1. fluorinated wz-ZnO(10-10), 11.9 F nm⁻², ligand transfer F* + SiHCl(CH3)2 → H* + SiFCl(CH3)2, which hands H to a top Zn atom (originally bonded to 4 F and 1 O), 1.34 nm² cell: r2SCAN+rVV10 (remark: not checked against measurements; other bonds change too; the surface is metastable, as it has a lower form) reaction energy (from the separated reactants to the separated products) -0.09 eV, reaction energy (from the separated reactants to the adsorbed products, before desorption) -0.96 eV, desorption energy of the gaseous product 0.87 eV